* Co3NiB2 in Cmmm, Fe substituting for Co (site 3 of 3), 1 in 18: DFT (PBEsol) density of states within about 0.4 eV of the Fermi energy 0.946 states/eV per atom, spin polarisation near the Fermi level -40.10 %, cell spin magnetic moment 17.37 μ_B, highest spin moment of any atom 1.898 μ_B